Computed values

ZrNb2N3 in P-3m1, 6 GPa; PET-MAD-S 1.6 (machine-learned potential); average volume per atom: 11.0 Å³/atom